* InP with 1×10¹³ cm⁻³ Cd at +0.58% strain: effective-mass theory with HSE06 parameters and dopant level, in ionisation statistics freeze-out temperature 46.5 K